Calculated properties

tungsten zirconium molybdenum selenide (WZr₂MoSe₈) (Pmm2) was studied in GFN1-xTB (tight binding) (remark: doubtful: it relaxed to a cell whose proportions differ from the given one's by over 8%), where its DOS near E_F (about ±0.4 eV) equals 0.607 states/eV per atom, its maximum phonon frequency at Γ (simulation cell) equals 258.4 1/cm and its enthalpy of mixing ΔH_mix from the Pmm2 end members WMo₃Se₈ and WZr₃Se₈ equals 17.05 meV/atom.

An oxygen atom occupying a carbon lattice site in Hf₂InC MAX phase (P6₃/mmc) (1 in every 8 substituted) was studied in DFT (LDA), where its DOS near E_F (about ±0.4 eV) equals 0.279 states/eV per atom.

Within optB88-vdW, a lead atom occupying an aluminum lattice site in Pt-Cu-Al compound Pt₂CuAl (P4/mmm) (1 in every 8 substituted) is found to have a DOS near E_F (about ±0.4 eV) of 0.214 states/eV per atom.

A molybdenum atom occupying a titanium lattice site in hafnium titanium nitride (HfTi₂N₃) (P3̄m1) (Mo doping level: 25%) was studied in TPSS, where its DOS near E_F (about ±0.4 eV) equals 0.439 states/eV per atom.

B substituting for C (next to 6 Hf) in Hf3TaC4 (R-3m) (1 in 16) was studied in SCAN, where its DOS near E_F (about ±0.4 eV) equals 0.202 states/eV per atom.

lithium bismuth barium nitride (LiBiBa₆N₂) (P6̄m2) was studied in PBEsol+D3(BJ) (remark: doubtful), where its DOS near E_F (about ±0.4 eV) equals 0.608 states/eV per atom.

Within DFT-PBEsol, a neutral vacancy on the iridium sublattice in L10 VIr (32-atom supercell at +0.75% (001) epitaxial strain) is found to have a DOS near E_F (about ±0.4 eV) of 1.066 states/eV per atom.

Within AM05, ordered W₀.₆Mo₀.₄Si₂ (Fmmm) is found to have a DOS near E_F (about ±0.4 eV) of 0.130 states/eV per atom.

Within AM05, Pb substituting for Zr in Zr2CSe (R-3m) (1 in 14) is found to have a DOS near E_F (about ±0.4 eV) of 0.298 states/eV per atom.

Within DFT-PBEsol, a neutral titanium interstitial in BaTi₂As₂O (P4/mmm) (24-site supercell) is found to have a DOS near E_F (about ±0.4 eV) of 0.688 states/eV per atom.

Al₄Sb₃N (P4̄3m) was studied in TPSS, where its DOS near E_F (about ±0.4 eV) equals 0.355 states/eV per atom.

Within DFT-r2SCAN, a neutral hydrogen interstitial in Zr₂CSi (Pmc2₁) (32-site supercell) is found to have a DOS near E_F (about ±0.4 eV) of 0.298 states/eV per atom.